Formula  Symmetry  Functional  Result
Zr2O  No. 149  DFT (r2SCAN)  spread of the superconducting gap over the Fermi surface in r2SCAN, with any correction for spin-orbit coupling 32 %; London penetration depth without defects in r2SCAN, with any correction for spin-orbit coupling 117 nm; coherence length without defects in r2SCAN, with any correction for spin-orbit coupling 57 nm; product of λ and the phonons' mean square energy in r2SCAN, with any correction for spin-orbit coupling 415 meV²; logarithmic mean energy of the phonons that couple 20.1 meV
Nb2CS MAX phase  -  DFT (r2SCAN)  spread of the superconducting gap over the Fermi surface in r2SCAN, with any correction for spin-orbit coupling 25 %; London penetration depth without defects in r2SCAN, with any correction for spin-orbit coupling 55 nm; coherence length without defects in r2SCAN, with any correction for spin-orbit coupling 31 nm; product of λ and the phonons' mean square energy 712 meV²; logarithmic mean energy of the phonons that couple in r2SCAN, with any correction for spin-orbit coupling 19.7 meV